Computed values

Within r2SCAN meta-GGA, an ordered alloy with Sn substituting for 1 of 16 Ge atoms in Ge (Fd-3m, #227) (electrically neutral F-43m cell of Ge15Sn, shear loading along [11-2] on (111), fully relaxed apart from the imposed shear) is found to have a bond distance r_Ge–Sn (bond with the largest elongation, shear strain 17.5%) of 2.616 Å, a bond distance r_Ge–Sn (bond with the largest elongation, shear strain 21%) of 2.627 Å, a bond distance r_Ge–Sn (bond with the largest elongation, shear strain 24.5%) of 2.640 Å, a bond distance r_Ge–Sn (bond with the largest elongation, shear strain 28%) of 2.654 Å, a bond distance r_Ge–Sn (bond with the largest elongation, shear strain 31.5%) of 2.673 Å and a bond distance r_Ge–Sn (bond with the largest elongation, shear strain 35%) of 2.683 Å.